DFT results

CsIBr2 (cesium dibromoiodide) (R-3m, #166)
functional: HSEsol
electron effective mass m*: 0.67 m_0

CuHg2GaSe4 (I-4, #82)
functional: HISS+SOC
electron effective mass m*: 0.08 m_0

Ag2B2STe2Se (C2, #5)
functional: revTPSS
electron effective mass m*: 0.22 m_0

SrAl2O4 (strontium aluminate) (Fd-3m, #227)
functional: BLYP
electron effective mass m*: 0.36 m_0

Li2YGaTe4 (I-4)
functional: r²SCAN
electron effective mass m*: 0.59 m_0

NaScPb2O6 (R3, #146)
functional: HLE17
electron effective mass m*: 0.52 m_0

ScInAl2N4 (P2/m, #10)
functional: MS2
remark: doubtful
electron effective mass m*: 0.57 m_0

Y2InTaO7 (Ama2, #40)
functional: GGA-PBEsol
electron effective mass m*: 0.55 m_0

Li2ZnIn2Se4S (Cm, #8)
functional: GGA-PBEsol
electron effective mass m*: 0.17 m_0

HgAs2 (Pna21, #33)
functional: GGA-PBEsol
electron effective mass m*: 0.09 m_0

Ge4O2SBr2 (C2/m, #12)
functional: GGA-PBEsol
electron effective mass m*: 0.32 m_0

C2BiO3 (C2/m, #12)
functional: TASK
remark: doubtful
electron effective mass m*: 3.48 m_0

ScSb3Se4Te2 (Pm, #6)
functional: r²SCAN+rVV10
electron effective mass m*: 0.56 m_0

PbSn2ZnSe2S2 (Cm, #8)
functional: HSE06
electron effective mass m*: 0.40 m_0

ZnBr3 (C2, #5)
functional: GGA-PBEsol
remark: doubtful
electron effective mass m*: 1.42 m_0

Ba2Sr2O3 (Cmm2, #35)
functional: r²SCAN
remark: doubtful
electron effective mass m*: 0.35 m_0

Pb3CdSTe3 (Amm2, #38)
functional: GGA-PBEsol
electron effective mass m*: 0.15 m_0

InSbO3 (R3m)
functional: HSE06
electron effective mass m*: 0.44 m_0

NaGeAs (P3m1, #156)
functional: r²SCAN
electron effective mass m*: 0.24 m_0

Cd2SiGePAs3 (P1)
functional: MS0
electron effective mass m*: 0.07 m_0

SnPtO4 (P2/m, #10)
functional: MGGAC
electron effective mass m*: 0.36 m_0

La2CF2 (P-3m1, #164)
functional: r²SCAN
electron effective mass m*: 0.71 m_0

CsKLi2ZrS4 (P2, #3)
functional: HSE06
remark: doubtful
electron effective mass m*: 1.31 m_0

Ga3Al4Sb7 (R3m, #160)
functional: OFR2
electron effective mass m*: 0.05 m_0